First-principles data

Compound; System; Theory; Remark; Result
decomposition of surface-bound HCOOH to surface-bound HCOO and hydrogen adatom on Ni(111); -; harmonic transition-state theory on rev-vdW-DF2; this method missed its lab check on barriers; "decadic logarithm of the forward rate coefficient in s⁻¹ at 200 °C 10.8; decadic logarithm of the forward rate coefficient in s⁻¹ at 300 °C 11.2; decadic logarithm of the forward rate coefficient in s⁻¹ at 400 °C 11.5; log10 of the reverse rate constant in s⁻¹ at 300 °C, per site at unit coverages 5.0; log10 of the fraction of gas-phase collisions with the surface that lead to reaction at 300 °C -0.1"
the reaction Ru(CH2)Cp(CO)2* → RuCp(CO)2* + CH2* on Ru(0001); -; harmonic transition-state theory on optB88-vdW//rev-vdW-DF2; the same calculation in rev-vdW-DF2 missed its lab check on barriers; "decadic logarithm of the forward rate coefficient in s⁻¹ at 200 °C 12.6; decadic logarithm of the forward rate coefficient in s⁻¹ at 300 °C 12.7; decadic logarithm of the forward rate coefficient in s⁻¹ at 400 °C 12.7; log10 of the reverse rate constant in s⁻¹ at 300 °C, per site at unit coverages 5.2"
CH3O(ads) → HCHO(ads) + H(ads) on Al-terminated γ-TiAl(110); -; harmonic transition-state theory on optB88-vdW//rev-vdW-DF2; the same calculation in rev-vdW-DF2 missed its lab check on barriers; "decadic logarithm of the forward rate coefficient in s⁻¹ at 200 °C -2.2; decadic logarithm of the forward rate coefficient in s⁻¹ at 300 °C 0.3; decadic logarithm of the forward rate coefficient in s⁻¹ at 400 °C 2.0; log10 of the reverse rate constant in s⁻¹ at 300 °C, per site at unit coverages -1.1"
the reaction Rh(EtCp)* → Rh(cyclo[C(CHCH3)CHCHCHCH])* + H* on Rh(211); -; harmonic transition-state theory on optB88-vdW//rev-vdW-DF2; the same calculation in rev-vdW-DF2 missed its lab check on barriers; "decadic logarithm of the forward rate coefficient in s⁻¹ at 200 °C 7.4; decadic logarithm of the forward rate coefficient in s⁻¹ at 300 °C 8.3; decadic logarithm of the forward rate coefficient in s⁻¹ at 400 °C 9.1; log10 of the reverse rate constant in s⁻¹ at 300 °C, per site at unit coverages 5.2"
reaction RuF* + H* → Ru* + HF* on Ru/Si-terminated CsCl-type RuSi(110); -; harmonic transition-state theory on r2SCAN+rVV10//rev-vdW-DF2; "the same calculation in rev-vdW-DF2 missed its lab check on barriers; the saddle is only one stage's, and another may be higher; DFT didn't follow the whole path"; "log10 of the forward rate coefficient in s⁻¹ per surface site at 200 °C, for unit coverages of the reactants 3.4; log10 of the forward rate coefficient in s⁻¹ per surface site at 300 °C, for unit coverages of the reactants 5.4; log10 of the forward rate coefficient in s⁻¹ per surface site at 400 °C, for unit coverages of the reactants 6.7; log10 of the reverse rate constant in s⁻¹ at 300 °C, per site at unit coverages 12.7"
splitting of CH3C(O)NC* into co-products CH3CO* and CN* on the (111) face of iridium; -; harmonic transition-state theory on rev-vdW-DF2; this method missed its lab check on barriers; "decadic logarithm of the forward rate coefficient in s⁻¹ at 200 °C 1.3; decadic logarithm of the forward rate coefficient in s⁻¹ at 300 °C 3.2; decadic logarithm of the forward rate coefficient in s⁻¹ at 400 °C 4.6; log10 of the reverse rate constant in s⁻¹ at 300 °C, per site at unit coverages 5.0"
the reaction CO* → C* + O* on Mo(111); -; harmonic transition-state theory on RPBE//rev-vdW-DF2; -; "decadic logarithm of the forward rate coefficient in s⁻¹ at 200 °C 4.6; decadic logarithm of the forward rate coefficient in s⁻¹ at 300 °C 6.0; decadic logarithm of the forward rate coefficient in s⁻¹ at 400 °C 7.0; log10 of the reverse rate constant in s⁻¹ at 300 °C, per site at unit coverages 0.9; log10 of the fraction of gas-phase collisions with the surface that lead to reaction at 300 °C 0.0"
the reaction SiCH3* → CH3* + Si* on Si-terminated hexagonal MoSi2(10-11); -; harmonic transition-state theory on optB88-vdW//rev-vdW-DF2; the same calculation in rev-vdW-DF2 missed its lab check on barriers; "decadic logarithm of the forward rate coefficient in s⁻¹ at 200 °C -3.4; decadic logarithm of the forward rate coefficient in s⁻¹ at 300 °C -0.6; decadic logarithm of the forward rate coefficient in s⁻¹ at 400 °C 1.3; log10 of the reverse rate constant in s⁻¹ at 300 °C, per site at unit coverages 0.7"
scission of surface-bound HI into adsorbed H and I on the Si-terminated (011) plane of PtSi (Miller indices referred to axes with b < a < c); -; harmonic transition-state theory on optB88-vdW//rev-vdW-DF2; "the same calculation in rev-vdW-DF2 missed its lab check on barriers; the saddle is mainly another motion than the bond's breaking"; "decadic logarithm of the forward rate coefficient in s⁻¹ at 200 °C 11.8; decadic logarithm of the forward rate coefficient in s⁻¹ at 300 °C 11.8; decadic logarithm of the forward rate coefficient in s⁻¹ at 400 °C 11.7; log10 of the reverse rate constant in s⁻¹ at 300 °C, per site at unit coverages -3.8; log10 of the fraction of gas-phase collisions with the surface that lead to reaction at 300 °C -0.2"
the reaction CH2N(CH2)NH2* → CH2NCH2* + NH2* on Cu(111); -; harmonic transition-state theory on r2SCAN+rVV10//rev-vdW-DF2; the same calculation in rev-vdW-DF2 missed its lab check on barriers; "decadic logarithm of the forward rate coefficient in s⁻¹ at 200 °C 6.0; decadic logarithm of the forward rate coefficient in s⁻¹ at 300 °C 7.5; decadic logarithm of the forward rate coefficient in s⁻¹ at 400 °C 8.6; log10 of the reverse rate constant in s⁻¹ at 300 °C, per site at unit coverages -3.1"
formation of MoOCl2* and O* from MoO2Cl2* on the Mo/N-terminated β-Mo2N(001) slab; -; harmonic transition-state theory on RPBE//rev-vdW-DF2; it probably has a faster way to split; "decadic logarithm of the forward rate coefficient in s⁻¹ at 200 °C -4.0; decadic logarithm of the forward rate coefficient in s⁻¹ at 300 °C -0.9; decadic logarithm of the forward rate coefficient in s⁻¹ at 400 °C 1.2; log10 of the reverse rate constant in s⁻¹ at 300 °C, per site at unit coverages 8.5; log10 of the fraction of gas-phase collisions with the surface that lead to reaction at 300 °C 0.0"
surface reaction MoF5(ads) + SiCl3(ads) → MoF4(ads) + SiCl3F(ads) on Si-terminated Mo3Si(110); -; harmonic transition-state theory on RPBE//rev-vdW-DF2; further bonds break past the saddle; "log10 of the forward rate coefficient in s⁻¹ per surface site at 200 °C, for unit coverages of the reactants 3.7; log10 of the forward rate coefficient in s⁻¹ per surface site at 300 °C, for unit coverages of the reactants 5.3; log10 of the forward rate coefficient in s⁻¹ per surface site at 400 °C, for unit coverages of the reactants 6.5"
SiClN(C(CH3)(NCH(CH3)2))(CH(CH3)2)* → iPr-amd* + SiCl* on the Co/Si-terminated CoSi(100) surface; iPr-amd: N,N'-diisopropylacetamidinate; harmonic transition-state theory on rev-vdW-DF2; this method missed its lab check on barriers; "decadic logarithm of the forward rate coefficient in s⁻¹ at 200 °C 11.1; decadic logarithm of the forward rate coefficient in s⁻¹ at 300 °C 11.3; decadic logarithm of the forward rate coefficient in s⁻¹ at 400 °C 11.5; log10 of the reverse rate constant in s⁻¹ at 300 °C, per site at unit coverages 7.9"
reaction SiH3I* → SiH3* + I* on Si-terminated ZrSi2(021) (axes c < a < b); -; harmonic transition-state theory on RPBE//rev-vdW-DF2; -; "decadic logarithm of the forward rate coefficient in s⁻¹ at 200 °C 11.5; decadic logarithm of the forward rate coefficient in s⁻¹ at 300 °C 11.7; decadic logarithm of the forward rate coefficient in s⁻¹ at 400 °C 11.7; log10 of the reverse rate constant in s⁻¹ at 300 °C, per site at unit coverages -1.3; log10 of the fraction of gas-phase collisions with the surface that lead to reaction at 300 °C -5.8"
the reaction SiH2CH3* → SiHCH3* + H* on Si-terminated tetragonal WSi2(112); -; harmonic transition-state theory on optB88-vdW//rev-vdW-DF2; "the same calculation in rev-vdW-DF2 missed its lab check on barriers; the saddle has no imaginary mode on a rigid slab"; "decadic logarithm of the forward rate coefficient in s⁻¹ at 200 °C 8.1; decadic logarithm of the forward rate coefficient in s⁻¹ at 300 °C 8.7; decadic logarithm of the forward rate coefficient in s⁻¹ at 400 °C 9.1; log10 of the reverse rate constant in s⁻¹ at 300 °C, per site at unit coverages 6.6"
bond-breaking step that turns adsorbed CH3CNCH2 into adsorbed CH2CNCH2 plus hydrogen adatom on Ni/Si-terminated NiSi(111); -; harmonic transition-state theory on rev-vdW-DF2; this method missed its lab check on barriers; "decadic logarithm of the forward rate coefficient in s⁻¹ at 200 °C 2.4; decadic logarithm of the forward rate coefficient in s⁻¹ at 300 °C 4.2; decadic logarithm of the forward rate coefficient in s⁻¹ at 400 °C 5.4"
bond-breaking step that turns adsorbed CH3CH2CHC into adsorbed CH3CHCHC plus hydrogen adatom on Al/Sc-terminated Al3Sc(111); -; harmonic transition-state theory on RPBE//rev-vdW-DF2; -; "decadic logarithm of the forward rate coefficient in s⁻¹ at 200 °C 4.7; decadic logarithm of the forward rate coefficient in s⁻¹ at 300 °C 6.1; decadic logarithm of the forward rate coefficient in s⁻¹ at 400 °C 7.0; log10 of the reverse rate constant in s⁻¹ at 300 °C, per site at unit coverages 8.8"
cyclo[C(CH2CH3)(SiCl2)CHCHCHCH](ads) → cyclo[C(CH2CH3)(SiCl)CHCHCHCH](ads) + Cl(ads) over Si-terminated CoSi2 (111); -; harmonic transition-state theory on optB88-vdW//rev-vdW-DF2; the same calculation in rev-vdW-DF2 missed its lab check on barriers; "decadic logarithm of the forward rate coefficient in s⁻¹ at 200 °C 11.9; decadic logarithm of the forward rate coefficient in s⁻¹ at 300 °C 12.2; decadic logarithm of the forward rate coefficient in s⁻¹ at 400 °C 12.4; log10 of the reverse rate constant in s⁻¹ at 300 °C, per site at unit coverages 10.9"
H loss from CH2OH* to give HCHO* and H* on Si-terminated C49-TiSi2(021) (a axis shortest, b axis longest); -; harmonic transition-state theory on r2SCAN+rVV10//rev-vdW-DF2; the same calculation in rev-vdW-DF2 missed its lab check on barriers; "decadic logarithm of the forward rate coefficient in s⁻¹ at 200 °C 6.6; decadic logarithm of the forward rate coefficient in s⁻¹ at 300 °C 7.7; decadic logarithm of the forward rate coefficient in s⁻¹ at 400 °C 8.5"
Ir(CH2CHCH2)3* → Ir(CH2CHCH2)2* + CH2CHCH2* step on the Si-terminated IrSi(011) surface, indexed with b < a < c; -; harmonic transition-state theory on RPBE//rev-vdW-DF2; "the barrier may be far too high, as the path may not begin at the reactant's lowest pose; DFT didn't follow the whole path"; "decadic logarithm of the forward rate coefficient in s⁻¹ at 200 °C 1.8; decadic logarithm of the forward rate coefficient in s⁻¹ at 300 °C 3.7; decadic logarithm of the forward rate coefficient in s⁻¹ at 400 °C 5.1; log10 of the reverse rate constant in s⁻¹ at 300 °C, per site at unit coverages -7.5; log10 of the fraction of gas-phase collisions with the surface that lead to reaction at 300 °C -9.9"
loss of one Cl atom from adsorbed SiH2Cl2 to the surface, forming SiH2Cl* and Cl*, on Si-terminated TaSi2(10-12); -; harmonic transition-state theory on optB88-vdW//rev-vdW-DF2; the same calculation in rev-vdW-DF2 missed its lab check on barriers; "decadic logarithm of the forward rate coefficient in s⁻¹ at 200 °C 9.5; decadic logarithm of the forward rate coefficient in s⁻¹ at 300 °C 10.0; decadic logarithm of the forward rate coefficient in s⁻¹ at 400 °C 10.4; log10 of the reverse rate constant in s⁻¹ at 300 °C, per site at unit coverages 5.4; log10 of the fraction of gas-phase collisions with the surface that lead to reaction at 300 °C -0.7"
decomposition of adsorbed Al(CH3)3 to adsorbed Al(CH3)2 and CH3 over Al/Ni-terminated NiAl(110) with 22.4 preadsorbed nickel atoms per square nanometer; surface cell area 0.94 nm²; harmonic transition-state theory on rev-vdW-DF2; "this method missed its lab check on clean surfaces' barriers; the surface itself rearranges; the program warned about an electronic state; the layer rearranges into a higher form than its reference, and a lower one may exist; an adsorbed state may be short-lived; may be too fast, as any rise to the separated fragments isn't counted"; "decadic logarithm of the forward rate coefficient in s⁻¹ at 200 °C 11.6; decadic logarithm of the forward rate coefficient in s⁻¹ at 300 °C 11.8; decadic logarithm of the forward rate coefficient in s⁻¹ at 400 °C 12.0"
reaction Ru(Me-amd)2(CO)* → Ru(Me-amd)2* + CO* on Al-terminated RuAl(100); Me-amd: N,N'-dimethylacetamidinate; harmonic transition-state theory on optB88-vdW//rev-vdW-DF2; the same calculation in rev-vdW-DF2 missed its lab check on barriers; "decadic logarithm of the forward rate coefficient in s⁻¹ at 200 °C -4.3; decadic logarithm of the forward rate coefficient in s⁻¹ at 300 °C -1.1; decadic logarithm of the forward rate coefficient in s⁻¹ at 400 °C 1.1; log10 of the reverse rate constant in s⁻¹ at 300 °C, per site at unit coverages 11.4"
dissociation of adsorbed CH3CH2CH2N(CH3)CH3 into CH3CHCH2N(CH3)CH3* and H* on Al-terminated θ-CuAl2(001); -; harmonic transition-state theory on rev-vdW-DF2; this method missed its lab check on barriers; "decadic logarithm of the forward rate coefficient in s⁻¹ at 200 °C 0.5; decadic logarithm of the forward rate coefficient in s⁻¹ at 300 °C 2.6; decadic logarithm of the forward rate coefficient in s⁻¹ at 400 °C 4.0; log10 of the reverse rate constant in s⁻¹ at 300 °C, per site at unit coverages 1.9; log10 of the fraction of gas-phase collisions with the surface that lead to reaction at 300 °C -6.7"